DFT results

Within r2SCAN, H at a vacancy trap on the V sublattice of vanadium aluminium carbide (V2AlC) in P63/mmc (H next to 3 V, one Al atom moved from its own site to a site of V) is found to have a partial charge on hydrogen from Bader analysis of -0.53 e and a hydrogen atomic volume V from Bader partitioning of 6.4 Å^3. interstitial hydrogen in amorphous indium gallium zinc oxide (In:Ga:Zn = 1:3:6) (charge 0, with H bonded to Ga at 1.78 Å, and 2.40 Å from the nearest O) was studied in r2SCAN (remark: a learned potential made the glass), where its Bader net charge on hydrogen equals -0.16 e. an O vacancy holding one H in amorphous Ga-Zn oxide (Ga:Zn = 1:1) (charge 0, with H bonded to Ga at 1.73 Å, Zn at 1.84 Å, and 2.63 Å from the nearest O) was studied in r2SCAN (remark: a learned potential made the glass), where its Bader net charge on hydrogen equals -0.44 e. Within r2SCAN, H migration by the interstitial mechanism in TiAlN2 in I41/amd (at the highest saddle for diffusion within the (001) plane, H next to 1 N and 2 Ti) is found to have a partial charge on hydrogen from Bader analysis of -0.13 e and a hydrogen atomic volume V from Bader partitioning of 2.5 Å^3. H diffusing interstitially in elemental rhodium (Rh) in Fm-3m (at the highest saddle for diffusion in three dimensions, H next to 3 Rh) was studied in r2SCAN, where its partial charge on hydrogen from Bader analysis equals -0.13 e and its hydrogen atomic volume V from Bader partitioning equals 2.4 Å^3. Within r2SCAN, interstitial hydrogen in amorphous indium gallium zinc oxide (In:Ga:Zn = 1:4:1) (charge 0, with H bonded to Zn at 2.04 Å, Ga at 2.14 Å, and 2.18 Å from the nearest O) (remark: a learned potential made the glass) is found to have a Bader net charge on hydrogen of -0.07 e. Within r2SCAN, an O vacancy holding one H in amorphous InGaZnO4 of low density (5.24 g/cm³) (charge 0, with H bonded to Zn at 1.54 Å, In at 2.30 Å, and 2.47 Å from the nearest O) (remark: a learned potential made the glass) is found to have a Bader net charge on hydrogen of -0.39 e. Within r2SCAN, a H interstitial (H_i) in Ti2AlC in P63/mmc (most stable site, H next to 1 Al and 3 Ti) is found to have a partial charge on hydrogen from Bader analysis of -0.92 e and a hydrogen atomic volume V from Bader partitioning of 6.8 Å^3. H interstitial at the (0001) I2 stacking fault in osmium (Os) in P63/mmc was studied in r2SCAN, where its Bader charge on H at the most stable fault site equals -0.16 e, its nearest-neighbor distance of H at the most stable fault site equals 1.987 Å, its hydrogen Bader net charge away from the fault (bulk-like site) equals -0.19 e, its shortest bond length of H in the bulk-like region away from the fault equals 1.951 Å and its relaxation volume at a bulk-like site far from the fault plane equals 2.1 Å^3. an O vacancy holding one H in amorphous Sn-Zn oxide (Sn:Zn = 1:2) (charge 0, with H bonded to Sn at 1.83 Å, and 2.58 Å from the nearest O) was studied in r2SCAN (remark: a learned potential made the glass), where its Bader net charge on hydrogen equals -0.48 e. Within r2SCAN, interstitial H in TaN in P-62m (most stable site, H next to 4 Ta and 6 N) is found to have a partial charge on hydrogen from Bader analysis of -0.51 e and a hydrogen atomic volume V from Bader partitioning of 4.1 Å^3. The bound vacancy–hydrogen pair in titanium (Ti) in P63/mmc (H next to 5 Ti) was studied in r2SCAN, where its partial charge on hydrogen from Bader analysis equals -0.75 e and its hydrogen atomic volume V from Bader partitioning equals 6.8 Å^3. A H interstitial (H_i) in zirconium disilicide (ZrSi2) in Cmcm (another low site, H next to 1 Si and 2 Zr, 1.47 Å from the nearest ideal Si site) was studied in r2SCAN, where its partial charge on hydrogen from Bader analysis equals -0.69 e and its hydrogen atomic volume V from Bader partitioning equals 5.2 Å^3. Within r2SCAN, the bound vacancy–hydrogen pair in elemental ruthenium (Ru) in P63/mmc (H next to 3 Ru) is found to have a partial charge on hydrogen from Bader analysis of -0.16 e and a hydrogen atomic volume V from Bader partitioning of 4.0 Å^3. Within r2SCAN, interstitial hydrogen in amorphous indium gallium zinc oxide (In:Ga:Zn = 1:1:4) (charge 0, with H bonded to Zn at 1.71 Å, In at 1.98 Å, and 2.46 Å from the nearest O) (remark: a learned potential made the glass) is found to have a Bader net charge on hydrogen of -0.33 e. Within r2SCAN, a H interstitial (H_i) in titanium(III) nitride (TiN) in Fm-3m (most stable site, H next to 4 Ti and 4 N) is found to have a partial charge on hydrogen from Bader analysis of -0.36 e and a hydrogen atomic volume V from Bader partitioning of 2.9 Å^3. Within r2SCAN, a H interstitial (H_i) in nickel monosilicide (NiSi) in Pnma (another low site, H next to 2 Ni and 2 Si, 1.58 Å from the nearest ideal Ni site) is found to have a partial charge on hydrogen from Bader analysis of -0.44 e and a hydrogen atomic volume V from Bader partitioning of 3.6 Å^3. an O vacancy holding one H in amorphous Ga-Zn oxide (Ga:Zn = 1:5) (charge 0, with H bonded to Zn at 1.65 Å, Zn at 1.73 Å, and 2.56 Å from the nearest O) was studied in r2SCAN (remark: a learned potential made the glass), where its Bader net charge on hydrogen equals -0.39 e. Within r2SCAN, (110) cleavage through a layer of interstitial H in gallium monoarsenide (GaAs) in F-43m (8.8 H per nm² or 2 per primitive cell of the plane, neutral cell, cut between atomic planes 2.00 Å apart, with Ga and As outermost on both sides, with H in the crystal before cleaving) (remark: the guests' form in the crystal is probably only metastable) is found to have a Bader charge on H (lower of 2 distinct values) of -0.07 e, a net Bader charge of hydrogen, the higher of its 2 different values of -0.04 e, a nearest-neighbor H-H distance of 0.748 Å and an elongation along the sheet normal of 0.14 Å. Within RPBE, a H interstitial (H_i) in elemental iron (Fe) in Im-3m (ferromagnetic, most stable site, H next to 4 Fe) is found to have a partial charge on hydrogen from Bader analysis of -0.38 e, a hydrogen atomic volume V from Bader partitioning of 3.1 Å^3, a magnetic moment on the H atom of 0.02 μB and a change in total magnetic moment relative to the perfect crystal of 0.3 μB. Within r2SCAN, a single H atom inserted into amorphous Ru50Ta50 (in one cell, at the most stable site, with nearby atoms Ta 1.96, Ta 1.96, Ta 1.98, Ta 1.98 Å away) (remark: a learned potential made the glass) is found to have a H net atomic charge (Bader partitioning) of -0.66 e, an approximate partial molar volume of hydrogen (per atom) of 2.1 Å^3 and a largest displacement magnitude among host atoms (on Ta) of 0.11 Å. A H interstitial (H_i) in hafnium metal (Hf) in P63/mmc (most stable site, H next to 4 Hf) was studied in r2SCAN, where its partial charge on hydrogen from Bader analysis equals -0.91 e and its hydrogen atomic volume V from Bader partitioning equals 6.2 Å^3. Interstitial H at the I1 stacking fault on (0001) in ZnO in P63mc (charge +1) was studied in r2SCAN, where its Bader charge on H at the most stable fault site equals 0.52 e, its nearest-neighbor distance of H at the most stable fault site equals 0.965 Å, its hydrogen Bader net charge away from the fault (bulk-like site) equals 0.52 e and its shortest bond length of H in the bulk-like region away from the fault equals 0.964 Å. one H atom captured in an O vacancy in a-InGaZnO_x (In:Ga:Zn = 3:2:1) (charge 0, with H bonded to Ga at 1.63 Å, In at 1.84 Å, and 2.34 Å from the nearest O) was studied in r2SCAN (remark: a learned potential made the glass), where its Bader net charge on hydrogen equals -0.47 e. Within r2SCAN, (111) cleavage through a layer of interstitial H in aluminium (Al) in Fm-3m (1.61 H per nm² or 1 per 9 primitive cells of the plane, neutral cell, cut between atomic planes 2.30 Å apart, with H on the relaxed surface after cleaving) is found to have a partial charge on hydrogen from Bader analysis of -0.97 e, a shortest H-Al interatomic distance of 1.908 Å and a signed perpendicular distance Δz of H above the outermost atom of the host of 0.89 Å. a single H atom inserted into amorphous Pd78Cu6Si16 (in one cell, at the highest saddle of the easiest endless path, with nearby atoms Pd 1.66, Pd 1.72, Pd 1.74 Å away) was studied in r2SCAN (remark: a learned potential made the glass), where its H net atomic charge (Bader partitioning) equals -0.07 e, its approximate partial molar volume of hydrogen (per atom) equals 4.6 Å^3 and its largest displacement magnitude among host atoms (on Pd) equals 0.20 Å. Within r2SCAN, an O vacancy holding one H in amorphous In-Zn oxide (In:Zn = 2:1) (charge 0, with H bonded to Zn at 1.72 Å, In at 1.87 Å, and 2.65 Å from the nearest O) (remark: a learned potential made the glass) is found to have a Bader net charge on hydrogen of -0.38 e. Within r2SCAN, one H atom captured in an O vacancy in a-InGaZnO_x (In:Ga:Zn = 3:1:2) (charge 0, with H bonded to In at 1.93 Å, In at 2.05 Å, and 2.56 Å from the nearest O) (remark: a learned potential made the glass) is found to have a Bader net charge on hydrogen of -0.43 e. an O vacancy holding one H in amorphous In-Ga oxide (In:Ga = 1:2) (charge 0, with H bonded to In at 1.87 Å, In at 1.96 Å, and 2.39 Å from the nearest O) was studied in r2SCAN (remark: a learned potential made the glass), where its Bader net charge on hydrogen equals -0.44 e. H trapped at a vacancy of Si in TiSi2 in Cmcm (the lowest of the inequivalent Si sites, H next to 3 Ti and 3 Si) was studied in r2SCAN, where its partial charge on hydrogen from Bader analysis equals -0.48 e and its hydrogen atomic volume V from Bader partitioning equals 5.6 Å^3. Within r2SCAN, H diffusing interstitially in scandium trialuminide (Al3Sc) in Pm-3m (at the highest saddle for diffusion in three dimensions, H next to 2 Al and 1 Sc) is found to have a partial charge on hydrogen from Bader analysis of -1.02 e and a hydrogen atomic volume V from Bader partitioning of 7.5 Å^3. an O vacancy holding one H in amorphous In-Ga oxide (In:Ga = 1:5) (charge 0, with H bonded to Ga at 1.65 Å, Ga at 2.05 Å, and 2.52 Å from the nearest O) was studied in r2SCAN (remark: a learned potential made the glass), where its Bader net charge on hydrogen equals -0.47 e.